First-principles data

rev-vdW-DF2 run on the reaction CH2C(O)CHC* + O* → CHC(O)CHC* + OH* on Mo(110) finished: transition-state C–H bond length for the bond being broken = 1.65 Å, forming H-O bond distance at the TS = 1.12 Å, imaginary frequency of the transition state (magnitude, rigid slab) = 850 cm-1, Bader charge on the adsorbate in the transition state (net) = -2.84 e, ZPE correction to Ea,fwd = -0.13 eV
rev-vdW-DF2 run on Ru(dmbd) adsorbed on Al-terminated RuAl(100), dmbd: 2,3-dimethylbutadiene (remark: this method missed its lab check) finished: formation energy (reference species: Ru(s), CH4(g), H2(g)) = 4.63 eV